1. MoHf2SiC4 [No. 156], ordered P3m1 structure with 30% unlike-atom pairs: r²SCAN density 8.031 g/cm³, mean distance to the nearest neighbour 2.006 Å, lattice constant a 3.356 Å, lattice constant c 22.43 Å